Computed values

With rMS-RPBEl, we obtain for a neutral In vacancy (site 2 of 2) in ScInAlN3 in P2/m (48-atom cell) (remark: doubtful) a net spin moment of the cell of 1.037 μB.